Calculated properties

Crystal & Space group & Functional & c$_{44}$ [GPa] \\
\hline
hexagonal magnesium tin nitride (MgSnN$_2$) & P$\bar{6}$m2, No. 187 & MACE-MPA-0 (machine-learned potential) & 95.55 \\